Simulation summary

Compound, Space group, System, Theory, Result
TaTiC₂, P6̄m2, -, r²SCAN, DOS within ~0.4 eV of EF 0.411 states/eV per atom
WTaCN, Pm, -, r²SCAN, DOS within ~0.4 eV of EF 0.264 states/eV per atom
Pt₄S₃Se₅, P3m1, (0001) plane strained biaxially by +1.2%, rev-vdW-DF2, DOS within ~0.4 eV of EF 0.263 states/eV per atom; energy difference ΔE with respect to the unstrained lattice 3.155 meV/atom; average of the two in-plane principal stresses (tension taken as positive) 2.136 GPa
TiCoSi, Pnma, -, PBE, DOS within ~0.4 eV of EF 0.758 states/eV per atom
VZr₇N₈, P3̄m1, -, PBEsol, DOS within ~0.4 eV of EF 0.369 states/eV per atom; electron spin polarization in an energy window around EF 15.76 %; highest spin magnetic moment among all atomic sites 1.531 μB
NbV₃O₈, Pmmm, shear strain of +3% between the [100] and [010] directions, PBEsol, DOS within ~0.4 eV of EF 0.546 states/eV per atom; electron spin polarization in an energy window around EF 79.22 %; highest spin magnetic moment among all atomic sites 1.009 μB; energy difference ΔE with respect to the unstrained lattice 3.207 meV/atom; shearing stress 3.334 GPa
TaVN₂, P6̄, pressurized to 1.5 GPa, PBE, DOS within ~0.4 eV of EF 0.243 states/eV per atom
As3Ga3N4Sb2, P3m1, -, LDA, DOS within ~0.4 eV of EF 0.347 states/eV per atom